Calculated properties

Formula	System	Functional	Remark	BE(In 3d5/2) relative to E$_{vac}$ of the surface prior to adsorption (single-line experimental calibration) [eV]
hydroxylated cubic bixbyite In$_2$O$_3$(111) (3.4 bridging OH/nm²)	surface In atom (bonded to 5 O; 1.4 Å below the adsorbate-free surface's top heavy atom) beside the adsorbed product of the step O-InMe2* + O3 → O-InMe(CH2-OOOH)* (earlier: InMe3 binds at O-H and loses Me as CH4), areal coverage of 0.56 per square nanometer	r²SCAN ΔSCF on r²SCAN+rVV10 geometries	its lab check passed, but had no case like this; its calibration, in a metal, may not carry over; the product may have lower forms	448.65
adsorbate-free wurtzite-type ZnO(10$\bar{1}$0)	In atom (in C2H6In; bonded to 2 C, and to 2 O of the surface) of the adsorbed product of the step InMe3 → InMe2* + Me*, areal coverage of 0.75 per square nanometer	r²SCAN ΔSCF on r²SCAN+rVV10 geometries	its lab check passed, but had no case like this; its calibration, in a metal, may not carry over; the product may have lower forms	449.97